Calculated properties

We ran DFT (r2SCAN) on VW2Mo [No. 225] and found that its average partial charge on vanadium by Bader partitioning is 0.82 e, its average partial charge on tungsten by Bader partitioning is -0.38 e and its average partial charge on molybdenum by Bader partitioning is -0.06 e.
We ran DFT (r2SCAN) on YCu2Sn2 [No. 129] and found that its wavelength at the reflectance minimum is 740 nm and its dip reflectance is 52 %.
We ran r2SCAN+rVV10 on RbLiTeI6 [No. 149] and found that its ΔE(VB1–VB2) is 0.00 eV.
When Sc2Zn3Ge [No. 69] is calculated with DFT (r2SCAN), the scandium 3d density of states at the Fermi energy per eV per scandium atom is 1.00, the zinc 3d density of states at the Fermi energy per eV per zinc atom is 0.013, the germanium 4s density of states at the Fermi energy per eV per germanium atom is 0.006 and the germanium 4p density of states at the Fermi energy per eV per germanium atom is 0.11.
When Ag4BrCl2F [No. 31] is calculated with r2SCAN+rVV10 shifted to the HSE06 gap, the theoretical offset of the absorption onset above the band gap is 1.35 eV, the photon energy hν at the 10 per micron onset of direct absorption is 3.94 eV, the direct absorption coefficient at 589 nm is 0.00 per μm and the ideal solar cell efficiency for a 0.5 μm thick absorber with direct absorption only is 1.2 %.
When Sr3MgZn2 [No. 123] is calculated with DFT (r2SCAN), the ε2 at 3 eV excluding the intraband (Drude) term is 4.8 and the ε2 at 5 eV excluding the intraband (Drude) term is 3.3.
We ran DFT (r2SCAN) on Ti10PdSb5 [No. 97] and found that its titanium 3d density of states at the Fermi energy per eV per titanium atom is 0.84, its palladium 4d density of states at the Fermi energy per eV per palladium atom is 0.23, its antimony 5s density of states at the Fermi energy per eV per antimony atom is 0.008 and its antimony 5p density of states at the Fermi energy per eV per antimony atom is 0.057.
When Hf2AsN [No. 160] is calculated with DFT (r2SCAN), the shortest Hf–N bond length is 2.24 angstrom and the shortest Hf–As bond length is 2.68 angstrom.
When SrB2O(OH)6·2H2O [No. 2] is calculated with r2SCAN+rVV10, the mean atoms-in-molecules (AIM) basin volume for Sr is 16.5 Å³, the mean atoms-in-molecules (AIM) basin volume for H is 1.8 Å³, the mean atoms-in-molecules (AIM) basin volume for B is 1.2 Å³ and the mean atoms-in-molecules (AIM) basin volume for O is 15.9 Å³.
When KBa2NpO5 [No. 71] is calculated with DFT (r2SCAN), the formation energy per atom is -2.93 eV atom⁻¹.
We ran DFT (r2SCAN) on Nb4AgGaC2 [No. 187] and found that its principal EFG component Vzz at the Ag site is -11.0 ×10²¹ V/m², its ηQ(Ag) is 0.00, its principal EFG component Vzz at the Ga site is -14.3 ×10²¹ V/m², its ηQ(Ga) is 0.00, its abs(CQ) for Ga is 59.0 MHz and its max. NQR freq. (Ga) is 29.5 MHz.
When FeRhAl2 [No. 139] is calculated with DFT (r2SCAN), the magnetic moment is 0.00 μB per atom.